Simulation summary

| Formula | Space group | System | Functional | Remark | Result |
|---|---|---|---|---|---|
| bare Ru(0001) | - | ordered monolayer of the phosphonic acid C4H11O3P (R-PO(OH)2 → RPO3* + H2, R = butyl), 4.54 molecules per nm², 2 per cell | optB88-vdW on rev-vdW-DF2 geometries | not checked against measurements; noisy by about 0.05 eV | Φ_bare 5.32 eV |
| amorphous InGaZnO4 of low density (5.53 g/cm³) | - | O atom (bonded to 3 In and 1 Zn; 2.84 Å from the defect) at interstitial H (charge -1; as H on metal; nearest metals Zn at 1.7 Å, In at 1.9 Å, Zn at 2.9 Å, In at 2.9 Å and In at 3.4 Å) | DFT-r2SCAN | such values missed their lab check; a learned potential made the glass; usually not the lowest form at this charge; the sign means little, as η is near 1 | nuclear quadrupole coupling constant C_Q of ¹⁷O 1.97 MHz; asymmetry η_Q of the quadrupole coupling tensor 0.99 |
| β-Ga2O3 | C2/m | F on O's site next to a vacancy of Ga, charge -1, spin 1/2, on the Ga site with 4 O at a mean 1.84 Å and the O site with 3 Ga at a mean 1.91 Å, about Cs symmetry | DFT-HSE06 | - | spin population summed over all F atoms 0.00 electrons; spin population summed over all Ga atoms -0.02 electrons; spin population summed over all O atoms 1.02 electrons |
| reaction MoH2Cp2* → MoH2(cyclo[CCHCHCHCH])(Cp)* + H* on Si-terminated tetragonal MoSi2(112) precovered with 15.7 Si per nm² | - | 1.65 nm² cell | harmonic transition-state theory on r2SCAN+rVV10//rev-vdW-DF2 | the same calculation in rev-vdW-DF2 missed its lab check on clean surfaces' barriers; the surface itself rearranges; the layer rearranges into a lower form than its reference; an adsorbed state may be short-lived; the barrier may be far too high, as the path may not begin at the reactant's lowest pose; the search may have missed a lower arrangement of the layer; the layer is metastable; may be too fast, as any rise to the separated fragments isn't counted | log10 k_fwd (s⁻¹) at 200 °C -8.8; log10 k_fwd (s⁻¹) at 300 °C -4.9; log10 k_fwd (s⁻¹) at 400 °C -2.1 |